Simulation summary

According to BLYP, Zr2Hf2CoIrSi4 in C222 (on the lattice of Zr2Ta2CoIrSi4) has a net spin moment of 0.09 μB per atom.
At the MGGAC level, defect chalcopyrite MnGa2S4 ((001)-plane biaxial strain: +3%) shows a net spin moment of 0.71 μB per atom.
At the LDA level, TiHf2V in F-43m shows a net spin moment of 0.26 μB per atom.
At the r²SCAN+SOC level, Ni3Cu in P4/mmm shows a net spin moment of 0.46 μB per atom.
According to PBEsol+SOC, Mn2OsSi in Pmmm ((100)-plane biaxial strain: +1.2%) (remark: doubtful) has a net spin moment of 0.50 μB per atom.
At the PBEsol+SOC level, Pd2Ni in I4/mmm shows a net spin moment of 0.48 μB per atom.
At the GGA-PBEsol level, Ti3Mn2Fe in P4/mmm ((001)-plane biaxial strain: +3%) shows a net spin moment of 0.21 μB per atom.
At the optPBE-vdW level, MnHgSe2 in R-3m shows a net spin moment of 0.72 μB per atom.